{"compound": "a-SiO₂ with 4.1 F atoms/nm²", "system": "etch step (*O)SiF3 + CF4(g) → *OCF3 + SiF4(g) (CF4 breaking the last Si-O back bond; once the site has reacted with 1 HF), initial d(Si-F) = 1.56, 1.57, 1.57 Å and d(Si-O) = 1.61 Å at the reacting Si, 1.61 Å bond broken, cell area 1.45 nm²", "method": "r2SCAN+rVV10", "remark": "one patch of a glass that a learned potential made; one site of one small amorphous model; the surface is metastable, as it has a lower form", "Si-F distance at the transition state (a bond that the reaction forms) [Å]": 1.70, "O-C distance at the transition state (a bond that the reaction forms) [Å]": 2.45, "scissile F–C bond length in the transition structure [Å]": 2.41, "scissile Si–O bond length in the transition structure [Å]": 1.71}
{"compound": "Si(100)-(2×1), with one H on each dimer atom", "system": "etch step (*Si)2(*SiH)SiH + HF(g) + H2O(g) → (*Si)(*SiH)SiHF + *SiH + H2O(g) (HF breaking the Si-Si back bond, with H2O as the proton's relay), 1.18 nm² cell", "method": "r2SCAN+rVV10", "r(Si-F) at the TS, bond formed [Å]": 1.69, "r(O-H) at the TS, bond formed [Å]": 1.00, "r(Si-H) at the TS, bond formed [Å]": 2.07, "r(F-H) at the TS, bond broken [Å]": 1.52, "r(O-H) at the TS, bond broken [Å]": 1.06, "Si-Si interatomic distance at the saddle point, a bond the reaction breaks [Å]": 3.02}